[HISS + transition-state theory with r²SCAN prefactors] O-site vacancy in amorphous quaternary In–Ga–Zn–O, In:Ga:Zn = 1:4:1, 174-atom sample no. 5 (remark: a learned potential made the glass; not checked against measurements; the highest saddle's energy is only estimated): log10 D (cm²/s) at 100 °C, E_F at the CBM, with trapping in charge state 0 = -37.5, log10 D (cm²/s) at 200 °C, E_F at the CBM, with trapping in charge state 0 = -29.7, log10 D (cm²/s) at 300 °C, E_F at the CBM, with trapping in charge state 0 = -24.6, log10 D (cm²/s) at 400 °C, E_F at the CBM, with trapping in charge state 0 = -20.9
[r²SCAN + transition-state theory] interstitial H in amorphous In-Ga-Zn oxide (In:Ga:Zn = 5:1:3), mean over samples (remark: a learned potential made the glass; the activation energy is too high, to judge by measurements): log10(D [cm²/s]) (q = +1, T = 100 °C) = -19.4, log10(D [cm²/s]) (q = +1, T = 200 °C) = -15.6, log10(D [cm²/s]) (q = +1, T = 300 °C) = -13.1, log10(D [cm²/s]) (q = +1, T = 400 °C) = -11.3
[DD-PBE0 + transition-state theory with r²SCAN prefactors] oxygen vacancy (V_O) in amorphous gallium zinc oxide with Ga:Zn = 1:1, 162-atom sample no. 3 (remark: a learned potential made the glass; not checked against measurements): log10 D (cm²/s) at 100 °C, E_F at the CBM, with trapping in charge state 0 = -40.6, log10 D (cm²/s) at 200 °C, E_F at the CBM, with trapping in charge state 0 = -31.8, log10 D (cm²/s) at 300 °C, E_F at the CBM, with trapping in charge state 0 = -26.1, log10 D (cm²/s) at 400 °C, E_F at the CBM, with trapping in charge state 0 = -22.1
[DD-PBE0 + transition-state theory with r²SCAN prefactors] hydrogen interstitial (H_i) in low-density amorphous InGaZnO4, density 5.24 g/cc, 168-atom sample no. 1 (remark: a learned potential made the glass; the activation energy is too high, to judge by measurements): log10 D (cm²/s) at 100 °C, E_F at the CBM, with trapping in charge state -1 = -30.2, log10 D (cm²/s) at 200 °C, E_F at the CBM, with trapping in charge state -1 = -23.9, log10 D (cm²/s) at 300 °C, E_F at the CBM, with trapping in charge state -1 = -19.8, log10 D (cm²/s) at 400 °C, E_F at the CBM, with trapping in charge state -1 = -17.0
[HSE06 (relaxed in HSE06) + transition-state theory with r²SCAN prefactors] an O vacancy in amorphous Ga2O3, 180-atom sample no. 1 (remark: a learned potential made the glass; not checked against measurements): log10(D [cm²/s]) (q = +2, T = 100 °C) = -28.1, log10(D [cm²/s]) (q = +2, T = 200 °C) = -22.2, log10(D [cm²/s]) (q = +2, T = 300 °C) = -18.4, log10(D [cm²/s]) (q = +2, T = 400 °C) = -15.7
[HSE06 (relaxed in HSE06) + transition-state theory with r²SCAN prefactors] hydrogen interstitial (H_i) in a-In-Ga-Zn-O with In:Ga:Zn = 4:1:1, 174-atom sample no. 5 (remark: a learned potential made the glass; the activation energy is too high, to judge by measurements): log10(D [cm²/s]) (q = +1, T = 100 °C) = -19.7, log10(D [cm²/s]) (q = +1, T = 200 °C) = -16.0, log10(D [cm²/s]) (q = +1, T = 300 °C) = -13.6, log10(D [cm²/s]) (q = +1, T = 400 °C) = -11.9
[HISS + transition-state theory with r²SCAN prefactors] hydrogen interstitial (H_i) in a-In-Ga-Zn-O with In:Ga:Zn = 2:1:3, mean over samples (remark: a learned potential made the glass; the activation energy is too high, to judge by measurements): log10(D [cm²/s]) (q = +1, T = 100 °C) = -19.9, log10(D [cm²/s]) (q = +1, T = 200 °C) = -15.9, log10(D [cm²/s]) (q = +1, T = 300 °C) = -13.3, log10(D [cm²/s]) (q = +1, T = 400 °C) = -11.5
[HSE06 + transition-state theory with r²SCAN prefactors] O-site vacancy in amorphous quaternary In–Ga–Zn–O, In:Ga:Zn = 3:1:1, 168-atom sample no. 3 (remark: a learned potential made the glass; not checked against measurements; the highest saddle's energy is only estimated): log10 D (cm²/s) at 100 °C, E_F at the CBM, with trapping in charge state 0 = -19.7, log10 D (cm²/s) at 200 °C, E_F at the CBM, with trapping in charge state 0 = -15.7, log10 D (cm²/s) at 300 °C, E_F at the CBM, with trapping in charge state 0 = -13.1, log10 D (cm²/s) at 400 °C, E_F at the CBM, with trapping in charge state 0 = -11.4